Calculated properties

## SiOCH, modeled as methylated amorphous SiO2 with 2.8 Si-CH3 and 1.4 OH per nm², reaction O-H* + Si3H8 → O-SiH2(SiH3)* + SiH4, 1.45 nm² cell
rev-vdW-DF2//r2SCAN+rVV10 results
remark: r2SCAN+rVV10 missed its lab check on barriers; one patch of a glass that a learned potential made; the slab may have a lower form
ΔE‡ (from the adsorbed state): 1.75 eV
apparent barrier (transition state vs. separated reactants): 1.26 eV

## dimer-reconstructed Si(100)-(2×1) surface with each dimer atom capped by one Cl, etch step (*Si)GeCl3 + Cl(g) → *Si• + GeCl4(g) (Cl• breaking the last Ge-Si back bond, from the Ge side; once the site has reacted with 2 Cl2; Ge in place of the reacting Si atom), 1.18 nm² cell
rev-vdW-DF2//r2SCAN+rVV10 results
remark: r2SCAN+rVV10 missed its lab check on barriers; a lower path may exist; includes the strain of a crowded layer; semilocal DFT tends to lower or remove radicals' barriers
ΔE‡ relative to the adsorbed state: 0.29 eV

## Cl/Si0.5Ge0.5(100)-(2×1) (two Cl per dimer, one on each atom), reaction Cl* + SiH4 → H* + SiH3Cl, 1.22 nm² cell
ωB97M-V//r2SCAN+rVV10 results
remark: r2SCAN+rVV10 missed its lab check on barriers; one random arrangement of the alloy
ΔE‡ (from the adsorbed state): 1.34 eV
apparent barrier (transition state vs. separated reactants): 1.18 eV